DFT results

| compound | case | theory | remark | result |
|---|---|---|---|---|
| low-density amorphous InGaZnO4 (5.24 g/cm³) | O atom (bonded to 3 In and 1 Zn at 2.05 to 2.33 Å), defect-free, melt-quenched sample 6 | r2SCAN | such values missed their lab check; a learned potential made the glass; the sign means little, as η is near 1 | C_Q (e²qQ/h) of ¹⁷O 2.50 MHz; ηQ 0.92 |
| a-In–Ga–Zn–O with cation ratio In:Ga:Zn = 2:1:1 | O atom (bonded to 3 In; 3.63 Å from the defect) at interstitial H (charge +1; as a hydroxyl; nearest metals Zn at 2.3 Å, Zn at 2.3 Å, In at 2.6 Å, Ga at 2.8 Å and In at 3.0 Å) | LAK on r²SCAN geometries | such values missed their lab check; a learned potential made the glass | C_Q (e²qQ/h) of ¹⁷O 4.32 MHz |
| a-In–Ga–Zn–O with cation ratio In:Ga:Zn = 1:3:2 | O atom (bonded to 1 In and 2 Ga; 2.88 Å from the defect) at an O vacancy (charge +2; the missing O was bonded to 1 In, 1 Ga and 1 Zn; nearest metals Zn at 1.7 Å, Ga at 2.0 Å, In at 2.3 Å, Ga at 2.6 Å and Ga at 2.8 Å) | r2SCAN | such values missed their lab check; a learned potential made the glass | C_Q (e²qQ/h) of ¹⁷O 4.34 MHz; ηQ 0.71 |
| a-In–Ga–Zn–O with cation ratio In:Ga:Zn = 2:1:3 | O atom (bonded to 2 In and 2 Ga at 1.99 to 2.33 Å), defect-free, melt-quenched sample 1 | LAK on r²SCAN geometries | such values missed their lab check; a learned potential made the glass | C_Q (e²qQ/h) of ¹⁷O 1.32 MHz |
| amorphous In-Ga-Zn oxide (In:Ga:Zn = 4:2:3) | O atom (bonded to 2 In and 1 Ga at 1.87 to 2.32 Å), defect-free, quenched sample 1 | LAK on r²SCAN geometries | such values missed their lab check; a learned potential made the glass | C_Q (e²qQ/h) of ¹⁷O 4.71 MHz |